tetragonal HgTe (P4$_{2}$/mnm, tetragonal)
functional: PBEsol
enthalpy of formation: -0.10 eV per atom
experiment: HgTe (cubic, F-43m): formation enthalpy = -32.2 kJ/mol (298 K)